First-principles data

Task: estimate the DFT (PBEsol) result for a two-dimensional crystal of Sr2ZnO2I2 (space group I4/mmm, No. 139) (1 layer).
Answer: ionization potential (IP) 5.20 eV

Task: estimate the SG4 result for the (100) surface of Bi2Te2Se (space group P21/m) (12.3 Å film).
Answer: ionization potential (IP) 4.90 eV

Task: estimate the HSE06 hybrid DFT result for the (100) surface of CsRbH2Cl4 (space group I422, No. 97) (3.6 Å film).
Answer: ionization potential (IP) 7.78 eV

Task: estimate the DFT (PBEsol) result for the (001) surface of TlCl (space group Fm-3m) (19.0 Å film).
Answer: ionization potential (IP) 5.33 eV

Task: estimate the PBEsol+D3(BJ) result for the (11-20) surface of BaSrCl4 (space group R-3m) (5.0 Å film).
Answer: ionization potential (IP) 6.61 eV

Task: estimate the HSE06 hybrid DFT result for the (100) surface of Cs2VOF5 (space group I4mm, No. 107) (9.3 Å film).
Answer: ionization potential (IP) 9.02 eV

Task: estimate the N12-SX result for the (001) surface of BiGaO3 (space group Pnma, No. 62) (10.8 Å film) (remark: doubtful: the cells may differ in a second way, such as a distortion that only some of them made, so their differences needn't come from the stated change).
Answer: ionization potential (IP) 5.36 eV

Task: estimate the r2SCAN meta-GGA result for the (100) surface of CdHg2S3 (space group Cmc21, No. 36) (18.6 Å film).
Answer: ionization potential (IP) 5.32 eV

Q: What does HSE06 hybrid DFT give for the (110) surface of Ag2GeTe3 (space group Cmc21) (6.6 Å film)?
A: The ionization potential (IP) is 5.66 eV.

Q: What does rVV10 give for a two-dimensional crystal of Ga2Te5 (space group Cmc21, No. 36) (1 layer)?
A: The ionization potential (IP) is 5.06 eV.

Task: estimate the rVV10 result for a two-dimensional crystal of LuSbI6 (space group C2, No. 5) (2 layers).
Answer: ionization potential (IP) 6.25 eV

Q: What does TASK give for a two-dimensional crystal of Ca2HgBr6 (space group C2/m, No. 12) (4 layers)?
A: The ionization potential (IP) is 7.65 eV.